Simulation summary

At the DFT-PBEsol level, GaAl3AsSb3 (Cm) (+2% biaxial strain in the (100) plane, other dimensions held) shows a calculated band gap of 0.19 eV.

According to r2SCAN0, tetragonal Hf3GeO8 (P-4m2) has a calculated band gap of 3.67 eV.

At the PET-OMat-S (machine-learned potential) level, trigonal ordered Ga0.5In0.5Sb (P3m1) (-2% biaxial strain in the (0001) plane) shows a volume of 32.3 Å³ per atom.

According to DFT-r2SCAN, monoclinic BaFeCrF7 (C2/c) has a magnetic moment of 0.00 μB per atom.